Rh<sub>3</sub>AgCu<sub>4</sub> in P2/m by PET-OMat-S (machine-learned potential) → G<sub>H</sub> 64.11 GPa, E<sub>Hill</sub> 170.4 GPa, isotropic Poisson ratio (VRH) 0.329, longitudinal wave velocity of the polycrystalline aggregate 4.936 km/s, polycrystalline transverse sound velocity 2.494 km/s, Debye temperature (elastic) 349.5 K
K<sub>2</sub>CdGe in Cmcm, fixed K<sub>2</sub>CdSn cell by DFT-PBEsol → G<sub>H</sub> 6.27 GPa, E<sub>Hill</sub> 15.16 GPa, isotropic Poisson ratio (VRH) 0.209, longitudinal wave velocity of the polycrystalline aggregate 2.385 km/s, polycrystalline transverse sound velocity 1.447 km/s, Debye temperature (elastic) 143.5 K
Co<sub>6</sub>PdFe in Pmm2 by PET-OMat-S (machine-learned potential) → G<sub>H</sub> 89.05 GPa, E<sub>Hill</sub> 224.7 GPa, isotropic Poisson ratio (VRH) 0.262, longitudinal wave velocity of the polycrystalline aggregate 5.422 km/s, polycrystalline transverse sound velocity 3.080 km/s, Debye temperature (elastic) 452.9 K
Rb<sub>2</sub>InH<sub>5</sub> in P4/mmm, fixed K<sub>2</sub>InH<sub>5</sub> cell by PET-OMAD-S (machine-learned potential) → G<sub>H</sub> 14.45 GPa, E<sub>Hill</sub> 35.84 GPa, elastic stiffness c11 40.59 GPa, elastic stiffness c12 4.51 GPa, elastic stiffness c13 15.20 GPa, elastic stiffness c33 67.65 GPa
Cs<sub>2</sub>AgAuSe<sub>2</sub> in P-6m2 by DFT-PBEsol → G<sub>H</sub> 15.92 GPa, E<sub>Hill</sub> 41.36 GPa, elastic stiffness c11 74.73 GPa, elastic stiffness c12 44.19 GPa, elastic stiffness c13 13.78 GPa, elastic stiffness c33 42.19 GPa
Mg<sub>2</sub>CoAl in P6<sub>3</sub>/mmc by SevenNet-l3i5 (machine-learned potential) → G<sub>H</sub> 26.70 GPa, E<sub>Hill</sub> 72.09 GPa, elastic stiffness c11 121.6 GPa, elastic stiffness c12 80.06 GPa, elastic stiffness c13 54.56 GPa, elastic stiffness c33 107.5 GPa
B<sub>4</sub>P<sub>3</sub>Bi in Amm2 by GFN1-xTB (tight binding) → G<sub>H</sub> 104.3 GPa, E<sub>Hill</sub> 250.3 GPa, isotropic Poisson ratio (VRH) 0.200, longitudinal wave velocity of the polycrystalline aggregate 7.322 km/s, polycrystalline transverse sound velocity 4.483 km/s
Co<sub>8</sub>Ni in I4/mmm by EAM (force field) → G<sub>H</sub> 63.37 GPa, E<sub>Hill</sub> 169.9 GPa, elastic stiffness c11 291.1 GPa, elastic stiffness c12 84.91 GPa, elastic stiffness c13 156.5 GPa, elastic stiffness c33 217.3 GPa